First-principles data

Experiment gives Si3N4 (c (cubic), Fd-3m) a band gap of 4.8 eV. PBE0 gives beta-Si3N4 a calculated maximum gap around the Fermi energy of 6.485 eV and a calculated gap between the highest occupied and lowest unoccupied levels of 6.485 eV.